Q: What does PET-OMat-S (machine-learned potential) give for rhombohedral CdPb2SnTe4 (#160) (-1.5% uniaxial strain along [0001])?
A: The average volume per atom is 33 Å³/atom.

Task: estimate the GLLB-SC result for orthorhombic Be2Cd3Se5 (#44).
Answer: calculated minimum vertical band gap 2.312 eV

In experiments on unstrained SnS2 (rhombohedral R-3m), a = 3.64, c = 53 Å. In experiments on unstrained SnS2 (α), the density is 4.5 g/cm³.
Q: What does r2SCAN+D3(BJ) give for rhombohedral tin disulfide (#166) (+0.5% biaxial strain in the (10-10) plane)?
A: The unit-cell edge length a is 3.659 Å, the lattice parameter c is 53.77 Å, the density is 4.369 g/cc, the average nearest-neighbour interatomic distance is 2.566 Å, the shortest center-to-vertex distance in the Sn coordination polyhedron is 2.565 Å and the distance from tin to the furthest atom in its first coordination sphere is 2.574 Å.

Task: estimate the DFT-r2SCAN result for GdRuGe2 (P21/m).
Answer: net magnetic moment μ 1.8 μB/atom

Task: estimate the DFT-PBEsol result for monoclinic Hg2MgSTe2 (#8) (at 1 GPa) (remark: doubtful: the gap is so narrow that the bands may be crossed or inverted).
Answer: calculated minimum vertical band gap 0.092 eV

Q: What does DFT-PBEsol give for triclinic Os2SSb2Te (#2) (-3.6% uniaxial strain along [010])?
A: The average volume per atom is 20 Å³/atom.

Task: estimate the DFT-PBEsol result for hexagonal AlCoCu (#189).
Answer: N(E) within ~0.2 eV of E_F 0.677 states/eV per atom, DOS spin polarization near E_F -34.73 % and largest atomic spin magnetic moment 0.902 Bohr magnetons

Task: estimate the DFT-HSE06 result for orthorhombic ordered Si0.75Ge0.25C (#38) (at 12 GPa).
Answer: calculated minimum vertical band gap 3.560 eV

Task: estimate the SevenNet-0 (machine-learned potential) result for rhombohedral Be3CdHg3S7 (#160) (-0.5% uniaxial strain along [0001]).
Answer: average volume per atom 21 Å³/atom

Q: What does DFT-HSE06 give for orthorhombic CdLa6SiZn4 (#65)?
A: The N(E) within ~0.4 eV of E_F is 0.692 states/eV per atom.

Q: What does MACE-MPA-0 (machine-learned potential) give for Nb2CoTa5 (Imm2)?
A: The wavenumber of the lowest-lying optical phonon at the Brillouin zone centre (negative if imaginary) is 69.40 cm^-1.

Task: estimate the DFT-HSE06 result for La4PSe3 (I4/mmm) (+0.75% biaxial strain in the (001) plane).
Answer: calculated band-gap energy 0.0 eV

Q: What does PET-OMat-S (machine-learned potential) give for orthorhombic CdPb3S4 (#25) (remark: without LO-TO splitting)?
A: The ω_max(Γ) is 255 cm^-1.

Q: What does HSE06+D3(BJ) give for monoclinic C6F6 (#14)?
A: The calculated minimum vertical band gap is 4.779 eV and the hole effective mass m_h* harmonically averaged over directions is 3.619 m_0.

Task: estimate the DFT-HSE06 result for hexagonal MgO6Sc2Sn (#187).
Answer: ΔE_f -2.8 eV per atom

Task: estimate the DFT-HSE06 result for monoclinic ClF5K3Rh (#8).
Answer: average first-shell bond length around the K site 2.672 Å